First-principles data

| formula | case | method | remark | result |
|---|---|---|---|---|
| vapor-phase ligand metathesis of RuCl2(CO)3 with BH3 giving RuHCl(CO)3 and BH2Cl | - | transition-state theory with Eckart tunneling on r2SCAN-D4//ωB97X-D3(BJ) | not checked against measurements; in ωB97M-V at 300 °C it's limited by collisions, so only an upper bound; overstated, as the saddle lies below the reactants | log10 k at 100 °C (high-pressure limit, k in cm³ molecule⁻¹ s⁻¹) -9.2; log10 k at 200 °C (high-pressure limit, k in cm³ molecule⁻¹ s⁻¹) -9.2; log10 k at 300 °C (high-pressure limit, k in cm³ molecule⁻¹ s⁻¹) -9.1; log10 k at 400 °C (high-pressure limit, k in cm³ molecule⁻¹ s⁻¹) -9.1 |
| ScCl3 + N2H4 → Sc(NH2NH)Cl2 + HCl (gas-phase protonolysis) | - | transition-state theory with Eckart tunneling on PBE0-D3(BJ)//ωB97X-D3(BJ) | the same calculation in ωB97M-V missed its lab check on rates; overstated, as the saddle lies below the reactants; the pair may be trapped as a complex | log10 k at 100 °C (high-pressure limit, k in cm³ molecule⁻¹ s⁻¹) -13.1; log10 k at 200 °C (high-pressure limit, k in cm³ molecule⁻¹ s⁻¹) -12.6; log10 k at 300 °C (high-pressure limit, k in cm³ molecule⁻¹ s⁻¹) -12.5; log10 k at 400 °C (high-pressure limit, k in cm³ molecule⁻¹ s⁻¹) -12.5 |
| vapor-phase ligand metathesis of WF6 with AlH(CH3)2 giving WHF5 and Al(CH3)2F | - | transition-state theory with Eckart tunneling on r2SCAN-D4//ωB97X-D3(BJ) | not checked against measurements; overstated, as the saddle lies below the reactants | log10 k at 100 °C (high-pressure limit, k in cm³ molecule⁻¹ s⁻¹) -13.7; log10 k at 200 °C (high-pressure limit, k in cm³ molecule⁻¹ s⁻¹) -13.7; log10 k at 300 °C (high-pressure limit, k in cm³ molecule⁻¹ s⁻¹) -13.8; log10 k at 400 °C (high-pressure limit, k in cm³ molecule⁻¹ s⁻¹) -13.7 |
| gas-phase reaction HfCpCl3 + Si(OH)2(OSiH3)2 → Hf(OSi(OH)(OSiH3)2)Cl3 + CpH | second reactant: a molecular model of a geminal silanol; surface modeled: silica | transition-state theory with Eckart tunneling on r2SCAN-D4//ωB97X-D3(BJ) | not checked against measurements; another of the model's groups binds in the highest saddle, which may lie too low; part of the path wasn't followed, so the barrier may be higher | log10 k at 100 °C (high-pressure limit, k in cm³ molecule⁻¹ s⁻¹) -21.8; log10 k at 200 °C (high-pressure limit, k in cm³ molecule⁻¹ s⁻¹) -21.0; log10 k at 300 °C (high-pressure limit, k in cm³ molecule⁻¹ s⁻¹) -20.5; log10 k at 400 °C (high-pressure limit, k in cm³ molecule⁻¹ s⁻¹) -20.1 |
| gas-phase reaction HfCpCl3 + C6H5OH → Hf(OC6H5)CpCl2 + HCl | second reactant: a molecular model of a phenolic hydroxyl; surface modeled: an oxidised carbon mask, or a resist | transition-state theory with Eckart tunneling on PBE0-D3(BJ)//ωB97X-D3(BJ) | not checked against measurements | log10 k at 100 °C (high-pressure limit, k in cm³ molecule⁻¹ s⁻¹) -19.4; log10 k at 200 °C (high-pressure limit, k in cm³ molecule⁻¹ s⁻¹) -18.8; log10 k at 300 °C (high-pressure limit, k in cm³ molecule⁻¹ s⁻¹) -18.4; log10 k at 400 °C (high-pressure limit, k in cm³ molecule⁻¹ s⁻¹) -18.1 |
| gas-phase ligand exchange RuCp2 + AlH3 → RuHCp + AlH2Cp | - | transition-state theory with Eckart tunneling on PW6B95-D3(BJ)//ωB97X-D3(BJ) | not checked against measurements; in ωB97M-V at 300 °C it's limited by the products' separation, so only an upper bound; one step's saddle wasn't found in DFT | log10 k at 100 °C (high-pressure limit, k in cm³ molecule⁻¹ s⁻¹) -43.7; log10 k at 200 °C (high-pressure limit, k in cm³ molecule⁻¹ s⁻¹) -35.6; log10 k at 300 °C (high-pressure limit, k in cm³ molecule⁻¹ s⁻¹) -30.3; log10 k at 400 °C (high-pressure limit, k in cm³ molecule⁻¹ s⁻¹) -26.6 |
| gas-phase oxidative addition CoCp(CO) + H2O → CoHCp(OH)(CO) | - | transition-state theory with Eckart tunneling on r2SCAN-D4//ωB97X-D3(BJ) | the same calculation in ωB97M-V missed its lab check on rates; needs a change of spin, so may be far slower; may be far slower at low pressure | log10(k∞/cm³ molecule⁻¹ s⁻¹) at 100 °C on the singlet surface -21.2; log10(k∞/cm³ molecule⁻¹ s⁻¹) at 200 °C on the singlet surface -19.7; log10(k∞/cm³ molecule⁻¹ s⁻¹) at 300 °C on the singlet surface -18.7; log10(k∞/cm³ molecule⁻¹ s⁻¹) at 400 °C on the singlet surface -18.0 |
| vapor-phase ligand metathesis of CrO2Cl2 with Zn(C2H5)2 giving CrO2(C2H5)Cl and Zn(C2H5)Cl | - | transition-state theory with Eckart tunneling on ωB97M-V//ωB97X-D3(BJ) | not checked against measurements | log10 k at 100 °C (high-pressure limit, k in cm³ molecule⁻¹ s⁻¹) -20.0; log10 k at 200 °C (high-pressure limit, k in cm³ molecule⁻¹ s⁻¹) -19.1; log10 k at 300 °C (high-pressure limit, k in cm³ molecule⁻¹ s⁻¹) -18.5; log10 k at 400 °C (high-pressure limit, k in cm³ molecule⁻¹ s⁻¹) -18.0 |
| gas-phase ligand exchange Mo((CH3)3CN)2(N(CH3)2)2 + Si2H6 → MoH((CH3)3CN)2(N(CH3)2) + CH3N(CH3)SiH2SiH3 | - | transition-state theory with Eckart tunneling on PW6B95-D3(BJ)//ωB97X-D3(BJ) | not checked against measurements | log10 k at 100 °C (high-pressure limit, k in cm³ molecule⁻¹ s⁻¹) -21.9; log10 k at 200 °C (high-pressure limit, k in cm³ molecule⁻¹ s⁻¹) -20.8; log10 k at 300 °C (high-pressure limit, k in cm³ molecule⁻¹ s⁻¹) -20.1; log10 k at 400 °C (high-pressure limit, k in cm³ molecule⁻¹ s⁻¹) -19.5 |
| gas-phase protolysis MoO2Br2 + CH3CH(CH3)OH → MoO2(CH3CH(CH3)O)Br + HBr | - | transition-state theory with Eckart tunneling on r2SCAN-D4//ωB97X-D3(BJ) | the same calculation in ωB97M-V missed its lab check on rates | log10 k at 100 °C (high-pressure limit, k in cm³ molecule⁻¹ s⁻¹) -17.3; log10 k at 200 °C (high-pressure limit, k in cm³ molecule⁻¹ s⁻¹) -16.9; log10 k at 300 °C (high-pressure limit, k in cm³ molecule⁻¹ s⁻¹) -16.7; log10 k at 400 °C (high-pressure limit, k in cm³ molecule⁻¹ s⁻¹) -16.5 |
| abstraction Zn(CH3)2(g) + H(g) → Zn(CH2)(CH3)(g) + H2(g) | - | transition-state theory with Eckart tunneling on CCSD(T)//ωB97X-D3(BJ) | this method's rates of abstraction were about tenfold off measurements; its basis overbinds saddles with such heavy atoms, so the barrier is probably too low | log10 k at 100 °C (high-pressure limit, k in cm³ molecule⁻¹ s⁻¹) -15.0; log10 k at 200 °C (high-pressure limit, k in cm³ molecule⁻¹ s⁻¹) -14.1; log10 k at 300 °C (high-pressure limit, k in cm³ molecule⁻¹ s⁻¹) -13.4; log10 k at 400 °C (high-pressure limit, k in cm³ molecule⁻¹ s⁻¹) -12.9 |
| Ga(CH3)3 + HCl → Ga(CH3)2Cl + CH4 (gas-phase protonolysis) | - | transition-state theory with Eckart tunneling on PW6B95-D3(BJ)//ωB97X-D3(BJ) | the same calculation in ωB97M-V missed its lab check on rates | log10 k at 100 °C (high-pressure limit, k in cm³ molecule⁻¹ s⁻¹) -15.4; log10 k at 200 °C (high-pressure limit, k in cm³ molecule⁻¹ s⁻¹) -14.8; log10 k at 300 °C (high-pressure limit, k in cm³ molecule⁻¹ s⁻¹) -14.5; log10 k at 400 °C (high-pressure limit, k in cm³ molecule⁻¹ s⁻¹) -14.2 |
| vapor-phase ligand metathesis of GaF3 with SiH2Cl2 giving GaHF2 and SiHCl2F | - | transition-state theory with Eckart tunneling on r2SCAN-D4//ωB97X-D3(BJ) | not checked against measurements | log10 k at 100 °C (high-pressure limit, k in cm³ molecule⁻¹ s⁻¹) -14.1; log10 k at 200 °C (high-pressure limit, k in cm³ molecule⁻¹ s⁻¹) -14.2; log10 k at 300 °C (high-pressure limit, k in cm³ molecule⁻¹ s⁻¹) -14.2; log10 k at 400 °C (high-pressure limit, k in cm³ molecule⁻¹ s⁻¹) -14.2 |
| gas-phase reaction WCl5 + SiH(OSiH3)3 → W(Si(OSiH3)3)Cl4 + HCl | second reactant: a molecular model of a hydride; surface modeled: silica | transition-state theory with Eckart tunneling on PW6B95-D3(BJ)//ωB97X-D3(BJ) | not checked against measurements; another of the model's groups binds in the highest saddle, which may lie too low; strong spin-orbit coupling is left out | log10 k at 100 °C (high-pressure limit, k in cm³ molecule⁻¹ s⁻¹) -28.0; log10 k at 200 °C (high-pressure limit, k in cm³ molecule⁻¹ s⁻¹) -25.4; log10 k at 300 °C (high-pressure limit, k in cm³ molecule⁻¹ s⁻¹) -23.6; log10 k at 400 °C (high-pressure limit, k in cm³ molecule⁻¹ s⁻¹) -22.3 |
| gas-phase ligand exchange Pt(acac)2 + BH3 → PtH(acac) + BH2OC(CH3)(CHC(CH3)(O)) | acac: acetylacetonate | transition-state theory with Eckart tunneling on PBE0-D3(BJ)//ωB97X-D3(BJ) | not checked against measurements; the pair may be trapped as a complex | log10 k at 100 °C (high-pressure limit, k in cm³ molecule⁻¹ s⁻¹) -17.1; log10 k at 200 °C (high-pressure limit, k in cm³ molecule⁻¹ s⁻¹) -16.3; log10 k at 300 °C (high-pressure limit, k in cm³ molecule⁻¹ s⁻¹) -15.7; log10 k at 400 °C (high-pressure limit, k in cm³ molecule⁻¹ s⁻¹) -15.3 |
| gas-phase reaction SiCl(CH3)3 + Si(OSiH3)3 → Si(CH3)3 + SiCl(OSiH3)3 | second reactant: a molecular model of an E′ centre, which is a threefold Si with an unpaired electron; surface modeled: silica | transition-state theory with Eckart tunneling on r2SCAN-D4//ωB97X-D3(BJ) | not checked against measurements | log10 k at 100 °C (high-pressure limit, k in cm³ molecule⁻¹ s⁻¹) -24.8; log10 k at 200 °C (high-pressure limit, k in cm³ molecule⁻¹ s⁻¹) -23.0; log10 k at 300 °C (high-pressure limit, k in cm³ molecule⁻¹ s⁻¹) -21.8; log10 k at 400 °C (high-pressure limit, k in cm³ molecule⁻¹ s⁻¹) -20.9 |
| the gas-phase addition MoO2Cl2 + H2 → Mo(OH)2Cl2 | - | transition-state theory with Eckart tunneling on CCSD(T)//ωB97X-D3(BJ) | not checked against measurements; needs a change of spin, so may be far slower; may be far slower at low pressure; a path in another spin may be far faster; its basis overbinds saddles with such heavy atoms, so the barrier is probably too low | log10(k∞/cm³ molecule⁻¹ s⁻¹) at 100 °C on the singlet surface -39.6; log10(k∞/cm³ molecule⁻¹ s⁻¹) at 200 °C on the singlet surface -34.7; log10(k∞/cm³ molecule⁻¹ s⁻¹) at 300 °C on the singlet surface -31.0; log10(k∞/cm³ molecule⁻¹ s⁻¹) at 400 °C on the singlet surface -28.4 |
| vapor-phase ligand metathesis of ZrF4 with Si2H6 giving ZrHF3 and SiH3SiH2F | - | transition-state theory with Eckart tunneling on CCSD(T)//ωB97X-D3(BJ) | not checked against measurements; its basis overbinds saddles with such heavy atoms, so the barrier is probably too low | log10 k at 100 °C (high-pressure limit, k in cm³ molecule⁻¹ s⁻¹) -27.4; log10 k at 200 °C (high-pressure limit, k in cm³ molecule⁻¹ s⁻¹) -24.6; log10 k at 300 °C (high-pressure limit, k in cm³ molecule⁻¹ s⁻¹) -22.7; log10 k at 400 °C (high-pressure limit, k in cm³ molecule⁻¹ s⁻¹) -21.4 |
| gas-phase abstraction Rh(acac)(cod) + OH → Rh(cyclo[CH2CH2CHCHCH2CHCHCH])(acac) + H2O | acac: acetylacetonate, cod: 1,5-cyclooctadiene | transition-state theory with Eckart tunneling on PW6B95-D3(BJ)//ωB97X-D3(BJ) | not checked against measurements; overstated, as the saddle lies below the reactants | log10 k at 100 °C (high-pressure limit, k in cm³ molecule⁻¹ s⁻¹) -10.1; log10 k at 200 °C (high-pressure limit, k in cm³ molecule⁻¹ s⁻¹) -10.7; log10 k at 300 °C (high-pressure limit, k in cm³ molecule⁻¹ s⁻¹) -11.1; log10 k at 400 °C (high-pressure limit, k in cm³ molecule⁻¹ s⁻¹) -11.3 |
| silylation channel of the gas-phase ZrF4 + Si2H6 reaction leading to Zr(SiH3)F3 + SiH3F | - | transition-state theory with Eckart tunneling on PW6B95-D3(BJ)//ωB97X-D3(BJ) | not checked against measurements | log10 k at 100 °C (high-pressure limit, k in cm³ molecule⁻¹ s⁻¹) -31.9; log10 k at 200 °C (high-pressure limit, k in cm³ molecule⁻¹ s⁻¹) -28.1; log10 k at 300 °C (high-pressure limit, k in cm³ molecule⁻¹ s⁻¹) -25.6; log10 k at 400 °C (high-pressure limit, k in cm³ molecule⁻¹ s⁻¹) -23.8 |
| vapor-phase ligand metathesis of Si(CH3)4 with AlCl3 giving SiCl(CH3)3 and Al(CH3)Cl2 | - | transition-state theory with Eckart tunneling on r2SCAN-D4//ωB97X-D3(BJ) | not checked against measurements | log10 k at 100 °C (high-pressure limit, k in cm³ molecule⁻¹ s⁻¹) -29.0; log10 k at 200 °C (high-pressure limit, k in cm³ molecule⁻¹ s⁻¹) -25.9; log10 k at 300 °C (high-pressure limit, k in cm³ molecule⁻¹ s⁻¹) -23.9; log10 k at 400 °C (high-pressure limit, k in cm³ molecule⁻¹ s⁻¹) -22.4 |
| gas-phase reaction Ru(chd)(CO)2 + Si(OOH)(OSiH3)3 → RuH(OOSi(OSiH3)3)(chd)(CO)2 | second reactant: a molecular model of a hydroperoxide; surface modeled: silica; chd: 1,3-cyclohexadiene | transition-state theory with Eckart tunneling on r2SCAN-D4//ωB97X-D3(BJ) | not checked against measurements | log10 k at 100 °C (high-pressure limit, k in cm³ molecule⁻¹ s⁻¹) -22.1; log10 k at 200 °C (high-pressure limit, k in cm³ molecule⁻¹ s⁻¹) -21.2; log10 k at 300 °C (high-pressure limit, k in cm³ molecule⁻¹ s⁻¹) -20.6; log10 k at 400 °C (high-pressure limit, k in cm³ molecule⁻¹ s⁻¹) -20.1 |
| gas-phase reaction Al(CH3CH(CH3)O)(CH3)2 + Si(OCH3)(OSiH3)3 → Al(OSi(OSiH3)3)(CH3CH(CH3)O)(CH3) + C2H6 | second reactant: a molecular model of a methoxy group; surface modeled: silica | transition-state theory with Eckart tunneling on ωB97M-V//ωB97X-D3(BJ) | not checked against measurements | log10 k at 100 °C (high-pressure limit, k in cm³ molecule⁻¹ s⁻¹) -40.8; log10 k at 200 °C (high-pressure limit, k in cm³ molecule⁻¹ s⁻¹) -36.1; log10 k at 300 °C (high-pressure limit, k in cm³ molecule⁻¹ s⁻¹) -33.0; log10 k at 400 °C (high-pressure limit, k in cm³ molecule⁻¹ s⁻¹) -30.7 |
| gas-phase oxidative-addition pathway from IrCl(CO)2 + HCl to IrHCl2(CO)2 | - | transition-state theory with Eckart tunneling on r2SCAN-D4//ωB97X-D3(BJ) | the same calculation in ωB97M-V missed its lab check on rates; overstated, as the saddle lies below the reactants; may be far slower at low pressure | log10 k at 100 °C (high-pressure limit, k in cm³ molecule⁻¹ s⁻¹) -9.5; log10 k at 200 °C (high-pressure limit, k in cm³ molecule⁻¹ s⁻¹) -9.8; log10 k at 300 °C (high-pressure limit, k in cm³ molecule⁻¹ s⁻¹) -10.3; log10 k at 400 °C (high-pressure limit, k in cm³ molecule⁻¹ s⁻¹) -10.7 |